BaGe6 on Si(001) | r2SCAN with HSE06 band edges | n-type barrier height: 0.59 eV | p-type barrier height: 0.53 eV